| compound | symmetry | system | method | result |
|---|---|---|---|---|
| Ca2N2S | C2/c | +0.8% uniaxial strain along [010] | GGA-PBEsol | calculated band gap 0.00 eV |
| CrAlGa3 | R-3m | - | HSE06 | elastic Debye temperature 472.6 K |
| RbLaSeTe | R3m | - | GGA-PBEsol | hole mass (harmonic mean over directions) 0.541 m_e; shear modulus (Hill average) 17.24 GPa; Young's modulus (Hill average) 43.53 GPa; elastic constant C11 57.65 GPa; elastic constant C12 17.72 GPa |
| LiZrPtGa | F-43m | +3% biaxial strain in the (001) plane | PET-MAD-S 1.6 (machine-learned potential) | energy relative to the unstrained cell 8.741 meV/atom; mean in-plane stress, positive in tension 3.193 GPa |